When TaFeRuIr (Pmmm) is calculated with r2SCAN, the field gradient Vzz (Ta) is 3.89 ×10²¹ V/m², the quadrupole coupling size (Ta) is 298 MHz and the highest NQR line (Ta) is 63.8 MHz.
We ran r2SCAN on NaCa3IrO6 (R-3c) and found that its field gradient Vzz (Ir) is 24.6 ×10²¹ V/m², its field gradient's asymmetry (Ir) is 0.24, its quadrupole coupling size (Ir) is 486 MHz and its highest NQR line (Ir) is 246 MHz.
When Tl$_{2}$CrCl$_{3}$F (Cmmm) is calculated with r2SCAN+U+rVV10, the field gradient Vzz (F) is 11.1 ×10²¹ V/m² and the field gradient's asymmetry (F) is 0.11.
We ran r2SCAN on Ca$_{2}$Mg$_{3}$Au$_{2}$ (C2/m) and found that its field gradient Vzz (Au) is 9.69 ×10²¹ V/m² and its field gradient's asymmetry (Au) is 0.55.